Simulation summary

formula & symmetry & case & theory & remark & maximum change in position of a host atom [Å] \\
\hline
InAu₃ & Pm-3m & Cᵢ×, periodic cell with 32 atoms & DFT-r2SCAN & - & 0.295 \\
SnCaN₂ & I-42d & Caᵢ×, periodic cell with 32 atoms & DFT-r2SCAN & - & 1.272 \\
AgFrS & Cmcm & Frᵢ×, periodic cell with 24 atoms & DFT-PBEsol & - & 0.765 \\
MoMnCo2 & P4/mmm & neutral H interstitial, 32-atom cell & DFT-r2SCAN & doubtful & 0.045 \\
ZrAgCsF₆ & P312 & Oᵢ×, periodic cell with 27 atoms & DFT-r2SCAN & - & 1.023 \\
TiBa₂Se₄ & P2₁/m & Oᵢ×, periodic cell with 28 atoms & DFT-r2SCAN & - & 0.866 \\
Mg2CuAs2O8 & P-1 & neutral O vacancy (site 4 of 4), 26-atom cell & DFT-r2SCAN & - & 0.323 \\
AlIn₃Cu₄O₈ & C2/m & Oᵢ×, periodic cell with 32 atoms & DFT-r2SCAN & - & 0.343 \\